DFT results

At the DFT (r2SCAN) level, SrGeO2(OH)2 in Fdd2 shows a formation energy of -1.98 eV/atom.